crystal  space group  theory  remark  result
Al2BiSb  I-42d  HSE06 + spin-orbit coupling  -  intrinsic σ/τ along the a axis at 600 K 0.00065 ×10¹⁸ per Ω m s; intrinsic σ/τ along the a axis at 900 K 0.025 ×10¹⁸ per Ω m s; σc/τ (undoped, 600 K) 0.00063 ×10¹⁸ per Ω m s; σc/τ (undoped, 900 K) 0.023 ×10¹⁸ per Ω m s
Cs2PdAs2  Cmcm  r2SCAN + spin-orbit coupling  The undoped crystal's own electrons and holes change the coefficient by 10 μV/K or more up to 10¹⁹ per cm³ at 900 K, and the second set's often at heavier doping and lower temperature too. Those values hang on the gap, and on giving electrons and holes the same relaxation time. r2SCAN usually makes a gap too narrow. HSE06 gives these bands a gap of 1.40 eV  σ/τ (undoped, 600 K) 0.0011 ×10¹⁸ per Ω m s; σ/τ (undoped, 900 K) 0.044 ×10¹⁸ per Ω m s
RhSnS  P21/c  HSE06 + spin-orbit coupling  -  electrical conductivity divided by relaxation time (undoped, third-best conducting axis, 300 K) 0.00015 ×10¹⁸ per Ω m s; electrical conductivity divided by relaxation time (undoped, third-best conducting axis, 600 K) 0.074 ×10¹⁸ per Ω m s; electrical conductivity divided by relaxation time (undoped, third-best conducting axis, 900 K) 0.73 ×10¹⁸ per Ω m s
SrPdPt2O6  Cmmm  HSE06 + spin-orbit coupling  -  σ/τ (undoped, 900 K) 0.00038 ×10¹⁸ per Ω m s
ordered Mg0.25Cd0.75Te  I-42m  r2SCAN + spin-orbit coupling  -  intrinsic σ/τ along the a axis at 900 K 0.00067 ×10¹⁸ per Ω m s; σc/τ (undoped, 900 K) 0.00065 ×10¹⁸ per Ω m s
SrYScTe4  P2/m  r2SCAN + spin-orbit coupling  The undoped crystal's own electrons and holes change the coefficient by 10 μV/K or more up to 10¹⁸ per cm³ at 600 K and up to 10¹⁹ at 900 K, and the second set's often at heavier doping and lower temperature too. Those values hang on the gap, and on giving electrons and holes the same relaxation time. r2SCAN usually makes a gap too narrow. HSE06 gives these bands a gap of 0.73 eV  electrical conductivity divided by relaxation time (undoped, third-best conducting axis, 300 K) 0.00035 ×10¹⁸ per Ω m s; electrical conductivity divided by relaxation time (undoped, third-best conducting axis, 600 K) 0.042 ×10¹⁸ per Ω m s; electrical conductivity divided by relaxation time (undoped, third-best conducting axis, 900 K) 0.27 ×10¹⁸ per Ω m s
CuScTe2  R3m  r2SCAN + spin-orbit coupling  The undoped crystal's own electrons and holes change the coefficient by 10 μV/K or more up to 10¹⁹ per cm³ at 300 K, up to 10²⁰ at 600 K and up to 10²⁰ at 900 K, and the second set's often at heavier doping and lower temperature too. Those values, of which some even have their sign reversed, hang on the overlap, and on giving electrons and holes the same relaxation time. r2SCAN can close a real gap. HSE06 gives these bands a gap of 0.40 eV  intrinsic σ/τ along the a axis at 300 K 3.0 ×10¹⁸ per Ω m s; intrinsic σ/τ along the a axis at 600 K 6.9 ×10¹⁸ per Ω m s; intrinsic σ/τ along the a axis at 900 K 12 ×10¹⁸ per Ω m s; σc/τ (undoped, 300 K) 1.7 ×10¹⁸ per Ω m s; σc/τ (undoped, 600 K) 5.1 ×10¹⁸ per Ω m s; σc/τ (undoped, 900 K) 9.2 ×10¹⁸ per Ω m s
FePSe  P21/c  r2SCAN + spin-orbit coupling  The undoped crystal's own electrons and holes change the coefficient by 10 μV/K or more up to 10¹⁹ per cm³ at 900 K, and the second set's often at heavier doping and lower temperature too. Those values, of which some even have their sign reversed, hang on the gap, and on giving electrons and holes the same relaxation time. r2SCAN usually makes a gap too narrow  relaxation-time-normalized electrical conductivity of the undoped crystal along its most conductive axis at 600 K 0.00029 ×10¹⁸ per Ω m s; relaxation-time-normalized electrical conductivity of the undoped crystal along its most conductive axis at 900 K 0.022 ×10¹⁸ per Ω m s; second-largest eigenvalue of the σ/τ tensor at zero doping and 600 K 0.00027 ×10¹⁸ per Ω m s; second-largest eigenvalue of the σ/τ tensor at zero doping and 900 K 0.019 ×10¹⁸ per Ω m s; electrical conductivity divided by relaxation time (undoped, third-best conducting axis, 600 K) 0.00018 ×10¹⁸ per Ω m s; electrical conductivity divided by relaxation time (undoped, third-best conducting axis, 900 K) 0.013 ×10¹⁸ per Ω m s
Cu2HgSnTe4  I-42m  r2SCAN + spin-orbit coupling  The undoped crystal's own electrons and holes change the coefficient by 10 μV/K or more up to 10²⁰ per cm³ at 300 K, up to 10²⁰ at 600 K and up to 10²⁰ at 900 K, and the second set's often at heavier doping and lower temperature too. Those values, of which some even have their sign reversed, hang on the overlap, and on giving electrons and holes the same relaxation time. r2SCAN can close a real gap. HSE06 gives these bands a gap of 0.19 eV  intrinsic σ/τ along the a axis at 300 K 8.5 ×10¹⁸ per Ω m s; intrinsic σ/τ along the a axis at 600 K 11 ×10¹⁸ per Ω m s; intrinsic σ/τ along the a axis at 900 K 14 ×10¹⁸ per Ω m s; σc/τ (undoped, 300 K) 8.0 ×10¹⁸ per Ω m s; σc/τ (undoped, 600 K) 9.8 ×10¹⁸ per Ω m s; σc/τ (undoped, 900 K) 13 ×10¹⁸ per Ω m s
SrTeS2  C2/c  r2SCAN + spin-orbit coupling  The undoped crystal's own electrons and holes change the coefficient by 10 μV/K or more up to 10¹⁹ per cm³ at 900 K, and the second set's often at heavier doping and lower temperature too. Those values, of which some even have their sign reversed, hang on the gap, and on giving electrons and holes the same relaxation time. r2SCAN usually makes a gap too narrow. HSE06 gives these bands a gap of 1.45 eV  relaxation-time-normalized electrical conductivity of the undoped crystal along its most conductive axis at 600 K 0.0031 ×10¹⁸ per Ω m s; relaxation-time-normalized electrical conductivity of the undoped crystal along its most conductive axis at 900 K 0.10 ×10¹⁸ per Ω m s; second-largest eigenvalue of the σ/τ tensor at zero doping and 600 K 0.0030 ×10¹⁸ per Ω m s; second-largest eigenvalue of the σ/τ tensor at zero doping and 900 K 0.10 ×10¹⁸ per Ω m s; electrical conductivity divided by relaxation time (undoped, third-best conducting axis, 600 K) 0.00039 ×10¹⁸ per Ω m s; electrical conductivity divided by relaxation time (undoped, third-best conducting axis, 900 K) 0.013 ×10¹⁸ per Ω m s
YSc3S6  P21/m  r2SCAN + spin-orbit coupling  The undoped crystal's own electrons and holes change the coefficient by 10 μV/K or more up to 10¹⁸ per cm³ at 900 K, and the second set's often at heavier doping and lower temperature too. Those values hang on the gap, and on giving electrons and holes the same relaxation time. r2SCAN usually makes a gap too narrow. HSE06 gives these bands a gap of 1.55 eV  σ/τ (undoped, 600 K) 0.00023 ×10¹⁸ per Ω m s; σ/τ (undoped, 900 K) 0.011 ×10¹⁸ per Ω m s
epsilon-HfH2  I4/mmm  HSE06 + spin-orbit coupling  -  σ/τ (undoped, 300 K) 280 ×10¹⁸ per Ω m s; σ/τ (undoped, 600 K) 280 ×10¹⁸ per Ω m s; σ/τ (undoped, 900 K) 290 ×10¹⁸ per Ω m s
open-framework Si (Si24)  Cmcm  r2SCAN + spin-orbit coupling  The undoped crystal's own electrons and holes change the coefficient by 10 μV/K or more up to 10¹⁹ per cm³ at 900 K, and the second set's often at heavier doping and lower temperature too. Those values hang on the gap, and on giving electrons and holes the same relaxation time. r2SCAN usually makes a gap too narrow. HSE06 gives these bands a gap of 1.03 eV  σ/τ (undoped, 600 K) 0.011 ×10¹⁸ per Ω m s; σ/τ (undoped, 900 K) 0.17 ×10¹⁸ per Ω m s
KAgSe  P4/nmm  HSE06 + spin-orbit coupling  -  intrinsic σ/τ along the a axis at 900 K 0.0017 ×10¹⁸ per Ω m s; σc/τ (undoped, 900 K) 0.0012 ×10¹⁸ per Ω m s
CsLuCdTe3  Cmcm  r2SCAN + spin-orbit coupling  -  intrinsic σ/τ along the a axis at 900 K 0.00064 ×10¹⁸ per Ω m s; σbb/τ at zero doping and T = 900 K 2.6e-05 ×10¹⁸ per Ω m s; σc/τ (undoped, 900 K) 0.00023 ×10¹⁸ per Ω m s
CaCuScSeS2  Cmcm  r2SCAN + spin-orbit coupling  The undoped crystal's own electrons and holes change the coefficient by 10 μV/K or more up to 10¹⁸ per cm³ at 900 K, and the second set's often at heavier doping and lower temperature too. Those values hang on the gap, and on giving electrons and holes the same relaxation time. r2SCAN usually makes a gap too narrow. HSE06 gives these bands a gap of 1.64 eV  σ/τ (undoped, 600 K) 0.00042 ×10¹⁸ per Ω m s; σ/τ (undoped, 900 K) 0.020 ×10¹⁸ per Ω m s
FeTa2S6  Cm  r2SCAN + spin-orbit coupling  The undoped crystal's own electrons and holes change the coefficient by 10 μV/K or more up to 10¹⁸ per cm³ at 900 K, and the second set's often at heavier doping and lower temperature too. Those values hang on the gap, and on giving electrons and holes the same relaxation time. r2SCAN usually makes a gap too narrow. HSE06 gives these bands a gap of 1.79 eV  relaxation-time-normalized electrical conductivity of the undoped crystal along its most conductive axis at 600 K 0.00012 ×10¹⁸ per Ω m s; relaxation-time-normalized electrical conductivity of the undoped crystal along its most conductive axis at 900 K 0.011 ×10¹⁸ per Ω m s; second-largest eigenvalue of the σ/τ tensor at zero doping and 600 K 0.00010 ×10¹⁸ per Ω m s; second-largest eigenvalue of the σ/τ tensor at zero doping and 900 K 0.010 ×10¹⁸ per Ω m s; electrical conductivity divided by relaxation time (undoped, third-best conducting axis, 600 K) 1.5e-05 ×10¹⁸ per Ω m s; electrical conductivity divided by relaxation time (undoped, third-best conducting axis, 900 K) 0.0014 ×10¹⁸ per Ω m s
Ba5Sb4  Cmce  HSE06 + spin-orbit coupling  -  intrinsic σ/τ along the a axis at 600 K 0.0016 ×10¹⁸ per Ω m s; intrinsic σ/τ along the a axis at 900 K 0.019 ×10¹⁸ per Ω m s; σbb/τ at zero doping and T = 600 K 0.016 ×10¹⁸ per Ω m s; σbb/τ at zero doping and T = 900 K 0.22 ×10¹⁸ per Ω m s; σc/τ (undoped, 600 K) 0.023 ×10¹⁸ per Ω m s; σc/τ (undoped, 900 K) 0.33 ×10¹⁸ per Ω m s
ordered CdGeAs1.5P0.5  C2  HSE06 + spin-orbit coupling  -  σ/τ (undoped, 600 K) 0.00067 ×10¹⁸ per Ω m s; σ/τ (undoped, 900 K) 0.020 ×10¹⁸ per Ω m s
1T-ZrS2  -  r2SCAN + spin-orbit coupling  The undoped crystal's own electrons and holes change the coefficient by 10 μV/K or more up to 10¹⁸ per cm³ at 900 K, and the second set's often at heavier doping and lower temperature too. Those values hang on the gap, and on giving electrons and holes the same relaxation time. r2SCAN usually makes a gap too narrow. HSE06 gives these bands a gap of 1.66 eV  σ/τ (undoped, 600 K) 0.00020 ×10¹⁸ per Ω m s; σ/τ (undoped, 900 K) 0.015 ×10¹⁸ per Ω m s
K5AuP2  P63/mmc  HSE06 + spin-orbit coupling  -  σ/τ (undoped, 900 K) 0.0085 ×10¹⁸ per Ω m s
In2Te5(I)  -  r2SCAN + spin-orbit coupling  The undoped crystal's own electrons and holes change the coefficient by 10 μV/K or more up to 10¹⁸ per cm³ at 900 K, and the second set's often at heavier doping and lower temperature too. Those values hang on the gap, and on giving electrons and holes the same relaxation time. r2SCAN usually makes a gap too narrow. HSE06 gives these bands a gap of 1.22 eV  relaxation-time-normalized electrical conductivity of the undoped crystal along its most conductive axis at 600 K 0.0014 ×10¹⁸ per Ω m s; relaxation-time-normalized electrical conductivity of the undoped crystal along its most conductive axis at 900 K 0.055 ×10¹⁸ per Ω m s; second-largest eigenvalue of the σ/τ tensor at zero doping and 600 K 0.00057 ×10¹⁸ per Ω m s; second-largest eigenvalue of the σ/τ tensor at zero doping and 900 K 0.021 ×10¹⁸ per Ω m s; electrical conductivity divided by relaxation time (undoped, third-best conducting axis, 600 K) 0.00025 ×10¹⁸ per Ω m s; electrical conductivity divided by relaxation time (undoped, third-best conducting axis, 900 K) 0.010 ×10¹⁸ per Ω m s
CdGeN2  I-42d  r2SCAN + spin-orbit coupling  The undoped crystal's own electrons and holes change the coefficient by 10 μV/K or more up to 10¹⁸ per cm³ at 900 K, and the second set's often at heavier doping and lower temperature too. Those values hang on the gap, and on giving electrons and holes the same relaxation time. r2SCAN usually makes a gap too narrow. HSE06 gives these bands a gap of 2.03 eV  σ/τ (undoped, 900 K) 0.0070 ×10¹⁸ per Ω m s
ordered Sc2Se0.5S2.5  C2/m  HSE06 + spin-orbit coupling  -  relaxation-time-normalized electrical conductivity of the undoped crystal along its most conductive axis at 600 K 0.0010 ×10¹⁸ per Ω m s; relaxation-time-normalized electrical conductivity of the undoped crystal along its most conductive axis at 900 K 0.041 ×10¹⁸ per Ω m s; second-largest eigenvalue of the σ/τ tensor at zero doping and 600 K 0.00098 ×10¹⁸ per Ω m s; second-largest eigenvalue of the σ/τ tensor at zero doping and 900 K 0.039 ×10¹⁸ per Ω m s; electrical conductivity divided by relaxation time (undoped, third-best conducting axis, 600 K) 0.00020 ×10¹⁸ per Ω m s; electrical conductivity divided by relaxation time (undoped, third-best conducting axis, 900 K) 0.0071 ×10¹⁸ per Ω m s